DFT results

orthorhombic triiron boride(011), slab: large by r2SCAN → E$_{ad}$ of O using r²SCAN -0.879 eV
Bi$_3$Ag(010) (Imm2) by r2SCAN → E$_{ad}$ of O using r²SCAN 1.088 eV, ΔE_OOH* (r2SCAN) 3.77 eV, r2SCAN adsorption energy of O relative to that of OOH -2.68 eV
InMoTi$_2$(001) (P4/mmm) by r2SCAN → E$_{ad}$ of O using r²SCAN -2.744 eV
Ir$_2$Ni(013) (Immm), slab: large by r2SCAN → E$_{ad}$ of O using r²SCAN 0.13 eV
MoBa$_2$N$_3$(010) (Cmce) by r2SCAN → E$_{ad}$ of O using r²SCAN -1.38 eV
NiMn$_2$(013) (Immm), slab: large by r2SCAN → E$_{ad}$ of O using r²SCAN -1.459 eV
Mn5Fe3 (Cmmm), (221) surface by r2SCAN → E$_{ad}$ of O using r²SCAN -1.46 eV, E$_{ad}$ of N using r²SCAN -0.98 eV, difference in adsorption energies (N minus O) at the r²SCAN level 0.477 eV
CuSc$_2$Sb$_4$(001) (P$\bar{4}$m2) by r2SCAN → E$_{ad}$ of O using r²SCAN -0.814 eV
V2Ru3Be (P4/mmm), (001) surface by r2SCAN → E$_{ad}$ of O using r²SCAN -1.311 eV
OsMo$_2$B$_2$(221) (Pnnm) by r2SCAN → E$_{ad}$ of O using r²SCAN -1.13 eV, E$_{ad}$ of N using r²SCAN -1.33 eV, difference in adsorption energies (N minus O) at the r²SCAN level -0.204 eV
Pd$_3$S$_2$(10$\bar{1}$4) (R32) by r2SCAN → E$_{ad}$ of O using r²SCAN 1.79 eV
LaBaN$_4$(10$\bar{1}$) (C2) by r2SCAN → E$_{ad}$ of O using r²SCAN -0.022 eV
Co$_5$Y$_2$B$_4$(133) (Fmmm), slab: large by r2SCAN → E$_{ad}$ of O using r²SCAN -2.57 eV
ZnTa$_8$(110) (I4/mmm) by r2SCAN → E$_{ad}$ of O using r²SCAN -3.195 eV
Pd$_7$Se$_4$(001) (P2$_1$2$_1$2) by r2SCAN → E$_{ad}$ of O using r²SCAN 2.15 eV, ΔE_OH* (r2SCAN) 0.65 eV, r2SCAN adsorption energy of O relative to that of OH 1.50 eV
Ag7Al3 (Pmmn), slab: large by r2SCAN (remark: −0.03 eV on another face) → E$_{ad}$ of O using r²SCAN -0.979 eV
ZrSc$_2$(100) (C2/m) by r2SCAN → E$_{ad}$ of O using r²SCAN -3.646 eV
CoFe$_4$Sm(10$\bar{1}$0) (P$\bar{6}$m2) by r2SCAN → E$_{ad}$ of O using r²SCAN -2.706 eV
MnCo5Ga4 (P4/mmm), (110) surface by r2SCAN → E$_{ad}$ of O using r²SCAN -0.76 eV, E$_{ad}$ of N using r²SCAN -1.36 eV, difference in adsorption energies (N minus O) at the r²SCAN level -0.602 eV
AlTa$_4$C$_3$ MAX phase(10$\bar{1}$0) by r2SCAN → E$_{ad}$ of O using r²SCAN -2.263 eV
Ni3Cu (I4/mmm), (112) surface by r2SCAN → E$_{ad}$ of O using r²SCAN -0.05 eV, E$_{ad}$ of C using r²SCAN 2.12 eV, difference in adsorption energies (C minus O) at the r²SCAN level 2.169 eV
PtRh (R$\bar{3}$m) by r2SCAN (remark: +0.04 eV on another face) → E$_{ad}$ of O using r²SCAN 0.67 eV
Zn$_3$Rh$_4$Sb (I4/mmm) by r2SCAN → E$_{ad}$ of O using r²SCAN 0.70 eV, ΔE_CO* (r2SCAN) -2.11 eV, r2SCAN adsorption energy of O relative to that of CO 2.812 eV
Os$_2$TaSc(110) (Fm$\bar{3}$m) by r2SCAN → E$_{ad}$ of O using r²SCAN -2.101 eV
D03 CoFe$_3$(110) (Fm$\bar{3}$m) by r2SCAN → E$_{ad}$ of O using r²SCAN -1.243 eV
Pt$_2$Fe$_3$(105) (I4/mmm) by r2SCAN → E$_{ad}$ of O using r²SCAN -1.13 eV, E$_{ad}$ of N using r²SCAN -0.53 eV, difference in adsorption energies (N minus O) at the r²SCAN level 0.602 eV
Cu$_2$Sc$_2$Si$_3$(112) (Cmcm) by r2SCAN → E$_{ad}$ of O using r²SCAN -1.786 eV
Cu$_2$Nb$_3$(001) (I4/mmm), slab: large by r2SCAN → E$_{ad}$ of O using r²SCAN -1.697 eV
Zr6ZnGa (Fm-3m), (111) surface, slab: large by r2SCAN → E$_{ad}$ of O using r²SCAN -3.82 eV
Nb4W2Mo3 (P-3m1) by r2SCAN → E$_{ad}$ of O using r²SCAN -2.33 eV, E$_{ad}$ of C using r²SCAN 0.51 eV, difference in adsorption energies (C minus O) at the r²SCAN level 2.84 eV
NaAl12 (I4/mmm), (110) surface by r2SCAN → E$_{ad}$ of O using r²SCAN -1.90 eV
face-centered cubic iridium(111) by r2SCAN → E$_{ad}$ of O using r²SCAN 0.65 eV, E$_{ad}$ of N using r²SCAN -0.20 eV, difference in adsorption energies (N minus O) at the r²SCAN level -0.854 eV